{"compound": "MoNbN2 (molybdenum niobium nitride)", "space_group": "P321", "method": "LDA", "electronic DOS in a window of about ±0.4 eV centered on the Fermi energy [states/eV per atom]": 0.533}
{"compound": "NbTaCN", "space_group": "Cm", "method": "LDA", "electronic DOS in a window of about ±0.2 eV centered on the Fermi energy [states/eV per atom]": 0.525, "⟨vF⟩ [10⁵ m/s]": 3.349}
{"compound": "HgSn4S5 (mercury tin sulfide)", "space_group": "I4/mmm", "method": "SevenNet-l3i5 (machine-learned potential)", "lowest zone-center optical phonon frequency (negative if imaginary) [cm^-1]": -87.01}
{"compound": "1T-NbTe2", "space_group": "P-3m1", "system": "+3% biaxial strain in the (0001) plane, other dimensions held", "method": "vdW-DF-C09", "lowest zone-center optical phonon frequency (negative if imaginary) [cm^-1]": 106.0}
{"compound": "CoAg intermetallic", "space_group": "R-3m", "method": "PET-OMat-S (machine-learned potential)", "energy difference ΔE with respect to the Cmmm phase [meV/atom]": -41.35}
{"compound": "PbSe (lead selenide)", "system": "2D slab", "method": "HSE06@PBE", "computed smallest direct gap [eV]": 1.587}
{"compound": "HgCdZnTe3", "space_group": "P3m1", "method": "SevenNet-0+D3(BJ) (machine-learned potential)", "remark": "without LO-TO splitting", "highest Γ-point phonon frequency [cm^-1]": 166}
{"compound": "InGaO3 (indium gallium oxide)", "space_group": "R-3", "system": "+1% biaxial strain in the (0001) plane", "method": "SevenNet-l3i5+D3(BJ) (machine-learned potential)", "strain energy per atom [meV/atom]": 2.488, "average in-plane stress (σxx + σyy)/2 (tensile > 0) [GPa]": 3.462}